DFT results

* aqueous [CdF2(OH)(H2O)]⁻ ion, distorted tetrahedral, singlet: B3LYP-D4/C-PCM with no outer waters interatomic distance between bonded cadmium and fluorine atoms 2.140 Å, r(Cd-OH) 2.125 Å, length of the Cd–O(aqua) bond 2.399 Å